We ran r2SCAN on a (001)-oriented Hf4N5Nb surface in I4/m, tetragonal (9.0 Å film) and found that its surface energy γ is 1.69 J/m2.